alpha-aluminum(III) oxide (space group R-3c, no. 167), germanium–yttrium defect pair (GeAl–YAl), q = +1 by r2SCAN (remark: such values missed their lab check, which had only other elements) -> mean initial-state Al 2p binding energy shift of 2 atoms at 2.9 Å from the defect centre, relative to the pristine crystal 0.40 eV, mean initial-state Al 2p binding energy shift of 3 atoms at 3.0 Å from the defect centre, relative to the pristine crystal 0.38 eV